{"compound": "Fe3NiO4", "space_group": "Pmmm", "system": "-2% biaxial strain in the (001) plane", "method": "DFT (PBEsol)", "mean atomic volume [Å³/atom]": 9.4}